{"compound": "tetragonal Co2 Ni1 Rh1", "space_group": "P4mm, No. 99", "method": "r2SCAN meta-GGA", "density of states within about 0.4 eV of the Fermi energy [states/eV per atom]": 0.948, "spin polarization around the Fermi energy [%]": -59.98, "maximum local spin moment [Bohr magnetons]": 2.007}